formula; system; theory; remark; result
formation of 2 H* from surface-bound H2 on the (110) facet of Mo with CO already adsorbed at an areal density of 12.5 nm⁻²; supercell area of 1.12 nm²; optB88-vdW//rev-vdW-DF2; the same calculation in rev-vdW-DF2 missed its lab check on clean surfaces' barriers; "reaction barrier measured from the adsorbed reactant 0.98 eV; transition-state energy relative to the separately adsorbed products 1.12 eV; apparent activation energy relative to the gas-phase reactant 0.92 eV"
C2H2* dissociation to CHC* + H* on the NiAl(110) surface exposing both Al and Ni; -; RPBE//rev-vdW-DF2; -; "reaction barrier measured from the adsorbed reactant 1.56 eV; apparent activation energy relative to the gas-phase reactant 0.09 eV"